DFT results

According to GGA-PBEsol, Cr3 Se1 Te2 in P-6m2, #187 has a total magnetic moment per atom of 1.97 μB/atom.